Calculated properties

PBE run on TeMoO₆ in P4mm (remark: doubtful: the gap is so narrow that the bands may be inverted) finished: mean electron mass = 0.36 m_e
AM05 run on SnTe in P63/mmc, started as NiAs type (remark: doubtful: it includes the strain energy of another functional's geometry) finished: energy relative to the rocksalt structure = 54.59 meV/atom
PBEsol run on Mg₂PbBr₆, sheet finished: ionization energy = 6.76 eV
PBEsol run on ordered Mn₂In₀.₅Al₀.₅B₂ in Cmmm, ferromagnetic (001) planes stacked antiferromagnetically finished: density = 7.016 g/cm³, mean distance to the nearest neighbour = 2.024 Å